Computed values

Formula & Space group & Functional & Plasma frequency [eV] & Rms Fermi velocity [×10⁵ m/s] & Resistivity times mean free path [×10⁻¹⁶ Ω m²] & Lowest plasma frequency [eV] & Highest plasma frequency [eV] & Resistivity times mean free path along best axis [×10⁻¹⁶ Ω m²] \\
\hline
Sc2GeSb & Cmcm & r2SCAN & 2.56 & 4.21 & 32.7 & 1.60 & 3.46 & 17.3 \\
Ti3CTe3 & P21/m & r2SCAN+rVV10 & 2.12 & 3.14 & 37.5 & 0.56 & 3.50 & 14.3 \\
SrAg4In8 & I4/mmm & r2SCAN & 5.21 & 8.80 & 17.1 & 5.18 & 5.27 & 16.6 \\
EuMn2O3 & P-3m1 & r2SCAN+U & 0.96 & 1.40 & 112 & 0.00 & 1.17 & 75.0 \\
ScPd4Cu & Cmmm & r2SCAN & 4.46 & 6.11 & 17.0 & 4.12 & 4.62 & 15.5 \\
WTe2I & Pmmn & r2SCAN+rVV10 & 3.76 & 6.59 & 29.7 & 0.59 & 5.59 & 16.5 \\
Ti11Ni4Ga9 & Cmmm & r2SCAN & 2.09 & 2.32 & 29.2 & 1.29 & 3.04 & 15.3 \\
W2Rh3Ir3 & P-6m2 & r2SCAN & 4.44 & 4.02 & 10.9 & 4.18 & 4.92 & 8.79 \\
Ag2Au3F6 & R-3c & r2SCAN & 2.49 & 2.97 & 28.3 & 1.60 & 2.83 & 24.9 \\
ScAgZnSn & Pmmm & r2SCAN & 5.70 & 7.11 & 11.5 & 5.42 & 6.01 & 9.87 \\
TiVCP & P-6m2 & r2SCAN & 2.18 & 2.44 & 30.5 & 2.17 & 2.18 & 28.6 \\
YZr2Al2 & P4/mbm & r2SCAN & 3.73 & 3.87 & 14.5 & 2.49 & 5.42 & 7.68 \\